Computed values

compound; functional; K0 [GPa]
thiospinel CuHf2S4; r²SCAN+rVV10; 103